Si(100)-(2×1), with one H on each dimer atom, band of the antisymmetric C-H stretch of CH3 bonded to C (2 modes per cell) at the reacting site after the step Si-H* + Hf(NEtMe)4 → Si-NEtMe* + HfH(NEtMe)3, 1.2 nm² cell / r2SCAN+rVV10 (remark: the product may have lower forms) / intensity-weighted harmonic frequency ΣI_iω_i/ΣI_i 3098 cm⁻¹ / anharmonic frequency (Morse estimate) 2969 cm⁻¹ / ω_harm (D in place of H) 2295 cm⁻¹
hydroxylated α-cristobalite SiO2(101) (single silanols, 4.9 OH/nm²), gain peak (mostly the C-C stretch of CH bonded to two C and Hf) in the infrared difference spectrum (after less before, reacting groups only, field normal to the surface, 20 cm-1 line width) of the step O-H* + Hf(MeCp)2Me(OMe) → O-Hf(MeCp)2(OMe)* + CH4, 1.6 nm² cell / r2SCAN+rVV10 (remark: such values missed their lab check in r2SCAN+rVV10; the product may have lower forms) / harmonic vibrational wavenumber ν̃ 1379 cm⁻¹